Simulation summary

| Crystal | Symmetry | System | Theory | Remark | Result |
|---|---|---|---|---|---|
| Hf2Nb2Si3Ge | Pm, No. 6 | - | SevenNet-l3i5 (machine-learned potential) | - | shear modulus (Hill average) 65.73 GPa; Young's modulus (Hill average) 172.7 GPa |
| K2AgF4 | C2/m | - | r²SCAN+D3(BJ) | doubtful | density of states within about 0.4 eV of the Fermi level 0.395 states/eV per atom |
| InAl2Sb3 | P3m1, No. 156 | under 1.5 GPa pressure | GGA-PBEsol | - | change in volume -2.772 % |
| ZrN | P6_3/mmc, No. 194 | (0001)-plane biaxial strain: -3% | PET-OMat-S (machine-learned potential) | without LO-TO splitting | highest zone-center phonon 636 cm⁻¹ |
| KGeI3 | Pm-3m, No. 221 | - | WC | doubtful: the gap is so narrow that the bands may be inverted | electron effective mass 0.06 electron masses |
| K2Mn3ZrF12 | R-3m, No. 166 | - | PBE+U | - | magnetic moment 0.28 μB per atom |
| Mg3ZnO4 | R-3m, No. 166 | - | GGA-PBE | - | formation energy -2.37 eV per atom |
| Fe3GaO6 | R3, No. 146 | (0001)-plane biaxial strain: -0.5% | GGA-PBE | - | largest spin moment on one atom 3.769 μB; energy relative to the unstrained cell 0.665 meV/atom; mean in-plane stress, positive in tension -1.813 GPa |
| Ti5C2N3 | C2/m, No. 12 | (001)-plane biaxial strain: +1.5% | r²SCAN | - | theoretical band gap 0.00 eV |
| Cu6CSe | P-6m2, No. 187 | - | PET-MAD-S 1.6 (machine-learned potential) | - | formation energy 0.54 eV per atom |
| Ru4GeSi3 | R3, No. 146 | (0001) plane strained biaxially by +2%, remaining dimensions unchanged | PET-OMAD-S (machine-learned potential) | - | lowest optical phonon at the zone centre (negative if imaginary) 126.8 cm⁻¹ |
| HfTiSe4 | Cmmm | - | LDA | - | formation energy -1.11 eV per atom |